Simulation summary

Crystal & Space group & System & Functional & Remark & ΔE_sub [eV] \\
\hline
Ca2Ir2O7 & I41/amd & S substituting for O (next to 2 Ir), 1 in 28 & SCAN+rVV10 & doubtful: it includes the strain energy of another functional's geometry & 2.68 \\
Ti-Mn-Al compound Ti3Mn8Al & P3m1 & substitutional vanadium impurity at the Ti site (next to 3 Al, 12 Mn and 1 Ti), sublattice concentration 1/9 & HSE06 & doubtful: the cells may differ in a second way, such as a distortion that only some of them made, so their differences needn't come from the stated change & 0.35 \\
Ag-Al compound Ag3Al & C2/c & substitutional Pd impurity at the Ag site (PdAg) (next to 8 Ag and 4 Al), sublattice concentration 1/24 & MACE-MPA-0 (machine-learned potential) & - & -0.92 \\
wurtz-stannite Cu2HgSe4Si & - & substitutional Sn impurity at the Si site (SnSi), sublattice concentration 1/4 & HSE06 & doubtful: it includes the strain energy of another functional's geometry & 0.41 \\